DFT results

Formula & Space group & System & Theory & E$_{strain}$ [meV/atom] & Uniaxial stress (+ tensile, − compressive) [GPa] \\
\hline
zinc-blende InP & F-43m & +2.4% uniaxial strain along [110] & GFN1-xTB (tight binding) & 3.372 & 1.700 \\